gas-phase ion-pair formation e⁻ + Si(SiMe3)F2 → Si(SiMe3)F⁺ + F⁻ + e⁻ | r2SCAN-D4//ωB97X-D3(BJ) (remark: not checked against measurements) | thermochemical threshold E_th(0 K): 9.65 eV
the gas-phase dissociative ionization e⁻ + AlHEt2 → AlHEt + C2H5⁺ + 2 e⁻ | r2SCAN-D4//ωB97X-D3(BJ) (remark: not checked against measurements) | thermochemical threshold E_th(0 K): 11.23 eV
e + Mo(C₆H₆)₂ → C₆H₆ + Mo(C₆H₆)+ + 2e (dissociative ionization, gas phase) | B2GP-PLYP-D3(BJ)//ωB97X-D3(BJ) (remark: not checked against measurements) | thermochemical threshold E_th(0 K): 9.73 eV
gas-phase dissociative electron attachment e⁻ + MoO(acac) → Mo(acac)⁻ + O, acac: acetylacetonato | B2GP-PLYP-D3(BJ)//ωB97X-D3(BJ) (remark: not checked against measurements; a ground state's spin is unsure) | thermochemical threshold E_th(0 K): 6.77 eV
the gas-phase ion-pair formation e⁻ + V(iPr)Cl3 → V(iPr)Cl2⁺ + Cl⁻ + e⁻ | B2GP-PLYP-D3(BJ)//ωB97X-D3(BJ) (remark: not checked against measurements; spin-contaminated) | thermochemical threshold E_th(0 K): 7.88 eV
the gas-phase ion-pair formation e⁻ + Ta(NEt)F3 → TaF3⁻ + NEt⁺ (rearranged) + e⁻ | ωB97M-V//ωB97X-D3(BJ) (remark: not checked against measurements) | thermochemical threshold E_th(0 K): 11.81 eV
gas-phase dissociative ionization e⁻ + Hf(tBu)(OMe)3 → Hf(OMe)3 + tBu⁺ + 2 e⁻ | PBE0-D3(BJ)//ωB97X-D3(BJ) (remark: not checked against measurements) | thermochemical threshold E_th(0 K): 9.48 eV
the gas-phase dissociative electron attachment e⁻ + MoCl3(OEt) → MoCl3 + OEt⁻ | B2GP-PLYP-D3(BJ)//ωB97X-D3(BJ) (remark: not checked against measurements) | thermochemical threshold E_th(0 K): 1.88 eV
gas-phase dissociative electron attachment e⁻ + SbCl2(OMe) → SbCl(OMe) + Cl⁻ | r2SCAN-D4//ωB97X-D3(BJ) (remark: not checked against measurements) | thermochemical threshold E_th(0 K): 0.01 eV
O⁺ fragment ion production via e⁻ + ZrOBr → ZrBr + O⁺ + 2e⁻ in the gas phase | ωB97M-V//ωB97X-D3(BJ) (remark: not checked against measurements; a ground state's spin is unsure) | thermochemical threshold E_th(0 K): 21.57 eV
the gas-phase ion-pair formation e⁻ + AgCl → Ag⁺ + Cl⁻ + e⁻ | CCSD(T)//ωB97X-D3(BJ) (remark: not checked against measurements) | thermochemical threshold E_th(0 K): 7.16 eV
H-loss channel forming Ru(PF₃)₃⁻ in DEA to gaseous RuH(PF₃)₃ | r2SCAN-D4//ωB97X-D3(BJ) (remark: not checked against measurements) | thermochemical threshold E_th(0 K): 0.23 eV